Computed values

Within DFT-LDA, perovskite SrHfO3 with 2 Nd for Sr and 1 Sr vacancy in 8 formula units (lowest arrangement found, stress-free, space group Pm) (remark: not checked against measurements; 4f levels left out) is found to have a theoretical band gap E_g of 4.19 eV.
layered hexagonal GaN alloyed with Mg and Ta (8.33% and 4.17% of the cation sublattice, respectively), flat layers imposed (stress-free, one quasi-random Ga42Mg4Ta2N48 cell) was studied in r²SCAN+rVV10 (remark: the same calculation in HSE06 missed its lab check), where its theoretical band gap E_g (counting any defect levels) equals 1.85 eV.
polar orthorhombic (Pca21) Hf0.5Zr0.5O2 with N on 3.12% of the anion sites and F on 3.12% of the anion sites (stress-free, one quasi-random Hf16Zr16O60N2F2 cell) was studied in HSE (remark: not checked against measurements), where its theoretical band gap E_g (counting any defect levels) equals 5.35 eV.
perovskite SrTiO3 with 6 Ba for Sr and 6 Hf for Ti in 8 formula units (one quasi-random cell, stress-free, space group Cm) was studied in GGA-PBEsol (remark: not checked against measurements), where its theoretical band gap E_g equals 2.90 eV.
polar orthorhombic (Pca21) HfO2 with Mg on 6.25% of the cation sites and compensating vacancies on 3.12% of the O sites (clamped to the polar phase's (111) plane at +2% biaxial strain, in its own lowest orientation, one quasi-random Hf30Mg2O62 cell) was studied in HSE06 on r²SCAN+rVV10 geometries (remark: not checked against measurements), where its theoretical band gap E_g (counting any defect levels) equals 5.63 eV.
Within HSE06 on r²SCAN+rVV10 geometries, polar orthorhombic (Pca21) Hf0.5Zr0.5O2 with Ca on 6.25% of the cation sites and compensating vacancies on 3.12% of the O sites ((111) film at 0% biaxial strain, one quasi-random Hf15Zr15Ca2O62 cell) (remark: not checked against measurements) is found to have a theoretical band gap E_g (counting any defect levels) of 5.09 eV.
polar orthorhombic Hf₀.₅Zr₀.₅O₂ (space group 29) with cation-site Ho at 6.25% and compensating O vacancies on 1.56% of the O sublattice (stress-free, one quasi-random Hf15Zr15Ho2O63 cell) was studied in HSE06 on r²SCAN+rVV10 geometries (remark: not checked against measurements; 4f levels left out), where its theoretical band gap E_g (counting any defect levels) equals 4.88 eV.
Within HSE06 on r²SCAN+rVV10 geometries, wurtzite-structure GaN containing 37.5 at.% magnesium and 12.5 at.% tungsten relative to total cations (stress-free, one quasi-random Ga24Mg18W6N48 cell, uniform polarization reversal through the layered hexagonal structure) (remark: an electronic state is unsure) is found to have a theoretical band gap E_g (at the transition state) of 0.76 eV.
Within HSE06 on r²SCAN+rVV10 geometries, a (111)-oriented rock-salt MgO/ZnO superlattice (2 and 1 cation planes in turn, stress-free, space group P-3m1) (remark: not checked against measurements) is found to have a theoretical band gap E_g of 5.05 eV.
polar orthorhombic (Pca21) HfO₂ with Ca on 6.25% of the cation sites and W on 6.25% of the cation sites (stress-free, one quasi-random Hf28Ca2W2O64 cell, lowest unconstrained path found for polarization reversal in 32 formula units) was studied in HSE06 on r²SCAN+rVV10 geometries, where its theoretical band gap E_g (at the transition state) equals 4.12 eV.
Within HSE06 on r²SCAN+rVV10 geometries, (In, F)-codoped TiO₂ in the α-PbO₂ structure (1 In_Ti + 1 F_O in 16 f.u.) (lowest arrangement found, stress-free, space group P1) (remark: not checked against measurements; the α-PbO2-type cell's phonons weren't tested) is found to have a theoretical band gap E_g of 4.25 eV.